Calculated properties

When spinel Ni2GeO4 is calculated with r2SCAN+U, quasi-harmonic to first order, the mean linear thermal expansivity α (r2SCAN+U, T = 300 K) is 6.0 ×10⁻⁶ K⁻¹, the mean αL (r²SCAN+U, 300–1000 K) is 7.52 ×10⁻⁶ K⁻¹, the mean Grüneisen coefficient at 300 K using Hubbard-corrected r2SCAN is 1.18 and the (∂p/∂T)_V (300 K, r2SCAN+U) is 3.63 MPa/K.